Computed values

crystal & space group & system & theory & remark & result \\
\hline
beta-Si3N4 & P63/m & As on Si's site, net spin 0 μB at charge +1 and 1 μB at charge 0 & DD-r2SCAN & one charge is never the lowest (negative U); such values missed their lab check & ΔE$_{rel}$ at q = +1, initial geometry q = 0 1.71 eV; Huang–Rhys factor S for relaxation in charge state +1 from the geometry of charge state 0 28; ħω_eff, charge state q = +1, along the +1/0 configuration coordinate 57 meV; ΔE$_{rel}$ at q = 0, initial geometry q = +1 1.56 eV; Huang–Rhys factor S for relaxation in charge state 0 from the geometry of charge state +1 27; ħω_eff, charge state q = 0, along the +1/0 configuration coordinate 53 meV \\
monoclinic HfO$_2$ & - & iridium incorporated on the hafnium sublattice (IrHf), overall spin moment 1 μB when the defect charge is -4, 0 μB when it is -5, metastable arrangement when it is -4 & r2SCAN meta-GGA & it has rearranged away from the named sites; one charge is never the lowest (negative U); such values missed their lab check & ΔE$_{rel}$ at q = -4, initial geometry q = -5 1.12 eV; Huang–Rhys factor S for relaxation in charge state -4 from the geometry of charge state -5 51; ħω_eff, charge state q = -4, along the -4/-5 configuration coordinate 18 meV; ΔE$_{rel}$ at q = -5, initial geometry q = -4 1.05 eV; Huang–Rhys factor S for relaxation in charge state -5 from the geometry of charge state -4 48; ħω_eff, charge state q = -5, along the -4/-5 configuration coordinate 17 meV \\
InGaZnO4 & P2/m & N on O's site, with its cations ordered, on the O site with 2 Ga + 2 Zn neighbours at a mean 1.99 Å, net spin 1 μB at charge +2 and 2 μB at charge +1, in a metastable form at charge +1 & HSE06 hybrid DFT & one charge is never the lowest (negative U); one charge would lose its carrier to a band; from an extrapolated curve; such values missed their lab check & ΔE$_{rel}$ at q = +1, initial geometry q = +2 0.83 eV; Huang–Rhys factor S for relaxation in charge state +1 from the geometry of charge state +2 37 \\
bixbyite In$_2$O$_3$ & - & chromium incorporated on the indium sublattice (CrIn), indium site having 6 oxygen neighbours, mean distance 2.19 Å, excess of spin-up over spin-down worth 2 μB at charge +1 and 3 μB at charge 0, charge 0 relaxed to a metastable form & DD-r2SCAN & such values missed their lab check & ΔE$_{rel}$ at q = +1, initial geometry q = 0 1.05 eV; Huang–Rhys factor S for relaxation in charge state +1 from the geometry of charge state 0 21; ħω_eff, charge state q = +1, along the +1/0 configuration coordinate 47 meV; ΔE$_{rel}$ at q = 0, initial geometry q = +1 1.18 eV; Huang–Rhys factor S for relaxation in charge state 0 from the geometry of charge state +1 25; ħω_eff, charge state q = 0, along the +1/0 configuration coordinate 45 meV \\
wurtzite GaN & P63mc & interstitial Ir, net spin 0 μB at charge +1 and 1 μB at charge 0 & r2SCAN meta-GGA & a lower electronic state was found; such values missed their lab check & ΔE$_{rel}$ at q = +1, initial geometry q = 0 1.15 eV; Huang–Rhys factor S for relaxation in charge state +1 from the geometry of charge state 0 60; ħω_eff, charge state q = +1, along the +1/0 configuration coordinate 17 meV; ΔE$_{rel}$ at q = 0, initial geometry q = +1 0.85 eV; Huang–Rhys factor S for relaxation in charge state 0 from the geometry of charge state +1 42; ħω_eff, charge state q = 0, along the +1/0 configuration coordinate 17 meV \\
hexagonal La$_2$O$_3$ & P$\bar{3}$m1 & manganese incorporated on the lanthanum sublattice (MnLa), overall spin moment 3 μB when the defect charge is +1, 4 μB when it is 0, metastable arrangement when it is 0 & HSE06 hybrid DFT & one charge is never the lowest (negative U); such values missed their lab check & ΔE$_{rel}$ at q = +1, initial geometry q = 0 1.47 eV; Huang–Rhys factor S for relaxation in charge state +1 from the geometry of charge state 0 38; ħω_eff, charge state q = +1, along the +1/0 configuration coordinate 35 meV; ΔE$_{rel}$ at q = 0, initial geometry q = +1 1.65 eV; Huang–Rhys factor S for relaxation in charge state 0 from the geometry of charge state +1 46; ħω_eff, charge state q = 0, along the +1/0 configuration coordinate 33 meV \\
α-Al2O3 & R-3c & vacancy of Al, net spin 2 μB at charge +1 and 3 μB at charge 0, in a metastable form at charge +1 & r2SCAN meta-GGA & may be a broken-symmetry spin state; the spin is unsure; such values missed their lab check & ΔE$_{rel}$ at q = +1, initial geometry q = 0 0.61 eV; Huang–Rhys factor S for relaxation in charge state +1 from the geometry of charge state 0 8.4; ħω_eff, charge state q = +1, along the +1/0 configuration coordinate 44 meV; ΔE$_{rel}$ at q = 0, initial geometry q = +1 0.70 eV; Huang–Rhys factor S for relaxation in charge state 0 from the geometry of charge state +1 10; ħω_eff, charge state q = 0, along the +1/0 configuration coordinate 48 meV \\
zinc-blende SiGe & - & interstitial cobalt (Co$_{i}$), atomically ordered alloy, net magnetization 2 μB/cell (q = +1), 3 μB/cell (q = 0) & HSE06 hybrid DFT & such values missed their lab check & ΔE$_{rel}$ at q = +1, initial geometry q = 0 0.01 eV; Huang–Rhys factor S for relaxation in charge state +1 from the geometry of charge state 0 0.36; ħω_eff, charge state q = +1, along the +1/0 configuration coordinate 30 meV; ΔE$_{rel}$ at q = 0, initial geometry q = +1 0.01 eV; Huang–Rhys factor S for relaxation in charge state 0 from the geometry of charge state +1 0.35; ħω_eff, charge state q = 0, along the +1/0 configuration coordinate 30 meV \\
4H-SiC & P6$_3$mc & manganese incorporated on the silicon sublattice (MnSi), at the h site of Si, total magnetic moment 4 μ_B for q = -1 and 5 μ_B for q = -2 & HISS & such values missed their lab check & ΔE$_{rel}$ at q = -1, initial geometry q = -2 0.35 eV; Huang–Rhys factor S for relaxation in charge state -1 from the geometry of charge state -2 4.3; ħω_eff, charge state q = -1, along the -1/-2 configuration coordinate 73 meV; ΔE$_{rel}$ at q = -2, initial geometry q = -1 0.38 eV; Huang–Rhys factor S for relaxation in charge state -2 from the geometry of charge state -1 4.5; ħω_eff, charge state q = -2, along the -1/-2 configuration coordinate 77 meV \\
Si & - & substitutional gold atom (AuSi), N↑ − N↓ equivalent to 2 μB at q = +1 and 1 μB at q = 0 & r2SCAN meta-GGA & the spin is unsure; a lower electronic state was found; such values missed their lab check & ΔE$_{rel}$ at q = +1, initial geometry q = 0 0.09 eV; Huang–Rhys factor S for relaxation in charge state +1 from the geometry of charge state 0 5.7; ħω_eff, charge state q = +1, along the +1/0 configuration coordinate 17 meV; ΔE$_{rel}$ at q = 0, initial geometry q = +1 0.08 eV; Huang–Rhys factor S for relaxation in charge state 0 from the geometry of charge state +1 4.0; ħω_eff, charge state q = 0, along the +1/0 configuration coordinate 19 meV \\
baddeleyite (ZrO$_2$) & - & silicon incorporated on the zirconium sublattice (SiZr), overall spin moment 0 μB when the defect charge is 0, 1 μB when it is -1, metastable arrangement when it is 0 & HSE06 hybrid DFT & from an extrapolated curve; such values missed their lab check & ΔE$_{rel}$ at q = -1, initial geometry q = 0 1.75 eV; Huang–Rhys factor S for relaxation in charge state -1 from the geometry of charge state 0 61 \\
alpha-quartz SiO2 & P3221 & C on Si's site, net spin 1 μB at charge +1 and 0 μB at charge 0 & r2SCAN meta-GGA & from an extrapolated curve; such values missed their lab check & ΔE$_{rel}$ at q = +1, initial geometry q = 0 1.65 eV \\
wurtzite ZnO & P63mc & vacancy of O next to a vacancy of O, net spin 1 μB at charge +1 and 0 μB at charge 0 & HSE06 hybrid DFT & one charge is never the lowest (negative U); the pair isn't bound at some charges; such values missed their lab check & ΔE$_{rel}$ at q = +1, initial geometry q = 0 0.90 eV; Huang–Rhys factor S for relaxation in charge state +1 from the geometry of charge state 0 51; ħω_eff, charge state q = +1, along the +1/0 configuration coordinate 14 meV; ΔE$_{rel}$ at q = 0, initial geometry q = +1 1.02 eV; Huang–Rhys factor S for relaxation in charge state 0 from the geometry of charge state +1 46; ħω_eff, charge state q = 0, along the +1/0 configuration coordinate 19 meV \\
β-Ga$_2$O$_3$ & C2/m & chromium incorporated on the gallium sublattice (CrGa), gallium site having 6 oxygen neighbours, mean distance 2.00 Å, excess of spin-up over spin-down worth 1 μB at charge +2 and 2 μB at charge +1, charge +2 relaxed to a metastable form & DD-r2SCAN & may be a broken-symmetry spin state; such values missed their lab check & ΔE$_{rel}$ at q = +2, initial geometry q = +1 1.02 eV; Huang–Rhys factor S for relaxation in charge state +2 from the geometry of charge state +1 24; ħω_eff, charge state q = +2, along the +2/+1 configuration coordinate 35 meV; ΔE$_{rel}$ at q = +1, initial geometry q = +2 1.57 eV; Huang–Rhys factor S for relaxation in charge state +1 from the geometry of charge state +2 39; ħω_eff, charge state q = +1, along the +2/+1 configuration coordinate 37 meV \\
aluminum nitride (AlN) & - & carbon incorporated on the nitrogen sublattice (CN), N↑ − N↓ equivalent to 1 μB at q = +4 and 0 μB at q = +3 & r2SCAN meta-GGA & it has rearranged away from the named sites; one charge is never the lowest (negative U); the spin is unsure; a lower electronic state was found; an unsure charge correction; one charge would lose its carrier to a band; such values missed their lab check & ΔE$_{rel}$ at q = +4, initial geometry q = +3 1.15 eV; Huang–Rhys factor S for relaxation in charge state +4 from the geometry of charge state +3 25; ħω_eff, charge state q = +4, along the +4/+3 configuration coordinate 42 meV; ΔE$_{rel}$ at q = +3, initial geometry q = +4 1.19 eV; Huang–Rhys factor S for relaxation in charge state +3 from the geometry of charge state +4 31; ħω_eff, charge state q = +3, along the +4/+3 configuration coordinate 33 meV \\
gallium phosphide (GaP) & - & gold incorporated on the gallium sublattice (AuGa), N↑ − N↓ equivalent to 1 μB at q = -1 and 0 μB at q = -2 & DD-r2SCAN & such values missed their lab check & ΔE$_{rel}$ at q = -1, initial geometry q = -2 0.14 eV; Huang–Rhys factor S for relaxation in charge state -1 from the geometry of charge state -2 8.1; ħω_eff, charge state q = -1, along the -1/-2 configuration coordinate 16 meV; ΔE$_{rel}$ at q = -2, initial geometry q = -1 0.14 eV; Huang–Rhys factor S for relaxation in charge state -2 from the geometry of charge state -1 8.0; ħω_eff, charge state q = -2, along the -1/-2 configuration coordinate 16 meV \\